Simulation summary

formula; system; method; remark; non-dissociative adsorption energy (negative if bound) [eV]
a-SiO2 (4.1 OH/nm²) bearing O-MoO2Br* from O-H* + MoO2Br2 → O-MoO2Br* + HBr; H2 adsorbed, lateral cell area: 1.45 nm²; rev-vdW-DF2//r2SCAN+rVV10; "not checked against measurements; one patch of a glass that a learned potential made; the slab has a lower form"; -0.15
clean TiN(100) surface; "tetrakis(dimethylamido)molybdenum adsorbed on a full inhibitor layer of aniline (bound by aniline → C6H6N* + ½ H2; 4.5 per nm²), less one molecule per cell,, lateral cell area: 1.78 nm²"; rev-vdW-DF2//r2SCAN+rVV10; not checked against measurements; -0.68
bare Mo(110); "bis(ethylcyclopentadienyl)ruthenium adsorbed on a full inhibitor layer of butanal (bound by butanal → C4H7O* + ½ H2; 5.9 per nm²), less one molecule per cell,, 1.54 nm² cell"; optB88-vdW//r2SCAN+rVV10; not checked against measurements; -0.91
clean W(110); "HfCl4 adsorbed on a full inhibitor layer of ethanethiol (bound by EtSH → C2H5S* + ½ H2; 6.1 per nm²), less one molecule per cell,, lateral cell area: 1.48 nm²"; r2SCAN+rVV10; "not checked against measurements; it binds more strongly between the inhibitors"; -0.54
a-Si3N4 with an areal density of 4.3 per nm² for NH2 and 4.3 per nm² for NH; "HfCl4 adsorbed on a full inhibitor layer of benzoic acid (bound by PhCOOH + NH2* → C7H5O2* + NH3; 4.3 per nm²), lateral cell area: 1.16 nm²"; rev-vdW-DF2//r2SCAN+rVV10; "not checked against measurements; one patch of a glass that a learned potential made; the slab has a lower form"; -0.33
clean p(2×2)-reconstructed Si(100) surface with asymmetric dimers; SiCl4 adsorbed, lateral cell area: 1.18 nm²; rev-vdW-DF2//r2SCAN+rVV10; this method missed its lab check on desorption; -0.43
clean Cu(111); "bis(ethylcyclopentadienyl)ruthenium adsorbed on a full inhibitor layer of pyridine (bound by pyridine → C5H4N* + ½ H2; 4.7 per nm²), less one molecule per cell,, lateral cell area: 1.48 nm²"; r2SCAN+rVV10; not checked against measurements; -0.90
bare Ru(0001); "bis(ethylcyclopentadienyl)ruthenium adsorbed on a full inhibitor layer of benzenethiol (bound by PhSH → C6H5* + S* + ½ H2; 1.9 per nm²), less one molecule per cell,, 1.57 nm² cell"; rev-vdW-DF2//r2SCAN+rVV10; "not checked against measurements; the inhibitors move aside, over an unknown barrier"; -1.32